Simulation summary

Task: estimate the HSE result for Ag2GaAlO4 (P2/c, monoclinic).
Answer: calculated direct gap Eg^dir 2.45 eV and calculated Eg^SOC 2.44 eV

Q: What does HSE give for NaCa3RuO6 (R-3c, rhombohedral)?
A: The calculated direct gap Eg^dir is 2.86 eV and the calculated Eg^SOC is 2.81 eV.

Task: estimate the HSE result for Na2CdSnS4 (I-4, tetragonal).
Answer: calculated direct gap Eg^dir 3.02 eV and calculated Eg^SOC 3.02 eV

Task: estimate the r²SCANh result for Sc4C3 (I-43d, cubic).
Answer: calculated direct gap Eg^dir 1.04 eV, density 3.84 g/cc and formation energy ΔEcp relative to the most competing phases -48 meV/atom

Task: estimate the HSE result for LaAlS3 (Pnma, orthorhombic).
Answer: calculated direct gap Eg^dir 1.44 eV and calculated Eg^SOC 1.43 eV

Task: estimate the HSE result for FeSb3O7 (C2221, orthorhombic).
Answer: calculated direct gap Eg^dir 0.51 eV and calculated Eg^SOC 0.43 eV

Q: What does HSE give for AgZnGaTe3 (Cc)?
A: The calculated direct gap Eg^dir is 1.11 eV and the calculated Eg^SOC is 0.89 eV.

Q: What does HSE give for HoP5 (P21/m, monoclinic) (remark: 4f levels left out)?
A: The calculated direct gap Eg^dir is 1.35 eV and the calculated Eg^SOC is 0.67 eV.

Task: estimate the r²SCAN result for Ag2Ti4O9 (C2/m, monoclinic).
Answer: calculated direct gap Eg^dir 1.98 eV

In the lab, CdTe (F-43m) shows a band gap of 1.4 eV (zincblende), a band gap of 1.5 eV (zinc blende) and a density of 5.86 g/cm³ (cubic).
Q: What does HSE give for CdTe?
A: The calculated direct gap Eg^dir is 1.49 eV, the calculated Eg^SOC is 1.19 eV, the density is 5.61 g/cc and the formation energy ΔEcp relative to the most competing phases is -356 meV/atom.

Q: What does HSE give for Na2Sn2Se3 (P21/c)?
A: The calculated direct gap Eg^dir is 1.87 eV and the calculated Eg^SOC is 1.52 eV.

Task: estimate the HSE result for BaTeS3 (Pnma, orthorhombic).
Answer: calculated direct gap Eg^dir 2.91 eV

As measured, KScO2 (R-3m) has a density of 3.46 g/cm³ (α-NaFeO2 type, powder).
Q: What does HSE give for KScO2 (R-3m, rhombohedral)?
A: The calculated direct gap Eg^dir is 5.90 eV, the density is 3.53 g/cc and the formation energy ΔEcp relative to the most competing phases is -87 meV/atom.

Task: estimate the HSE result for SmMoO4F (P21/c, monoclinic) (remark: 4f levels left out).
Answer: calculated direct gap Eg^dir 5.60 eV

Q: What does HSE give for AgCd3GaS5 (P1)?
A: The calculated direct gap Eg^dir is 2.12 eV and the calculated Eg^SOC is 2.11 eV.

Task: estimate the HSE result for LaScSe3 (Pnma, orthorhombic).
Answer: calculated direct gap Eg^dir 0.72 eV, density 5.62 g/cc and formation energy ΔEcp relative to the most competing phases 31 meV/atom

Q: What does HSE give for Sr6UO8 (Fm-3m, cubic)?
A: The calculated direct gap Eg^dir is 1.35 eV.

Task: estimate the HSE result for Ba4HfO6 (R-3c, rhombohedral).
Answer: calculated direct gap Eg^dir 4.51 eV

Task: estimate the HSE result for alpha-CaAlF5.
Answer: calculated direct gap Eg^dir 9.65 eV

Q: What does HSE give for Na2Pb3Br8 (R-3m)?
A: The calculated direct gap Eg^dir is 3.87 eV.

Task: estimate the r²SCANh result for Ag2MgSiTe4 (I-4, tetragonal).
Answer: calculated direct gap Eg^dir 1.88 eV, calculated Eg^SOC 1.69 eV, density 5.18 g/cc and formation energy ΔEcp relative to the most competing phases 3 meV/atom

Experimentally, BaMoO4 (I41/a) has an optical gap of 4.5 eV (scheelite, powder, ball-milled 5 h at 500 rpm, crystallite size 24 nm, UV-Vis absorption) and a density of 4.975 g/cm³ (298 K).
Task: estimate the r²SCANh result for tetragonal BaMoO4.
Answer: calculated direct gap Eg^dir 5.44 eV, density 4.93 g/cc and formation energy ΔEcp relative to the most competing phases -119 meV/atom

Q: What does HSE give for MgAs4 (P41212, tetragonal)?
A: The calculated direct gap Eg^dir is 1.48 eV and the calculated Eg^SOC is 1.42 eV.

In experiments on LuTaO4 (phase not stated), the density is 9.75 g/cm³.
Task: estimate the HSE result for fergusonite LuTaO4 (C2/c, monoclinic).
Answer: calculated direct gap Eg^dir 5.91 eV, density 9.78 g/cc and formation energy ΔEcp relative to the most competing phases 8 meV/atom

In experiments on K2Sn(OH)6 (R-3), the density is 3.197 g/cm³ (trigonal).
Q: What does HSE give for K2Sn(OH)6 (R-3, rhombohedral)?
A: The calculated direct gap Eg^dir is 5.71 eV, the calculated Eg^SOC is 5.70 eV, the density is 3.09 g/cc and the formation energy ΔEcp relative to the most competing phases is -33 meV/atom.

Task: estimate the r²SCAN result for double perovskite Sr2AlTaO6 (Fm-3m, cubic).
Answer: calculated direct gap Eg^dir 4.19 eV

Q: What does HSE give for Ag4CdGe2S7 (Cc)?
A: The calculated direct gap Eg^dir is 1.92 eV.

Q: What does HSE give for CaZn2As2 (P-3m1)?
A: The calculated direct gap Eg^dir is 1.26 eV and the calculated Eg^SOC is 1.15 eV.

Task: estimate the r²SCAN result for Sr4AlSn5O16 (Cm, monoclinic).
Answer: calculated direct gap Eg^dir 0.87 eV and calculated Eg^SOC 0.87 eV

In the lab, CaGa2S4 (orthorhombic, Fddd) shows a band gap of 4.2 eV.
Task: estimate the HSE result for CaGa2S4 (P21/c, monoclinic).
Answer: calculated direct gap Eg^dir 3.54 eV, density 3.18 g/cc and formation energy ΔEcp relative to the most competing phases -35 meV/atom

Task: estimate the HSE result for CdPd3S4 (P42/m, tetragonal).
Answer: calculated direct gap Eg^dir 1.11 eV and calculated Eg^SOC 0.43 eV

Q: What does HSE give for AcTaO4 (Cmc21)?
A: The calculated direct gap Eg^dir is 4.93 eV, the calculated Eg^SOC is 4.74 eV, the density is 9.20 g/cc and the formation energy ΔEcp relative to the most competing phases is -79 meV/atom.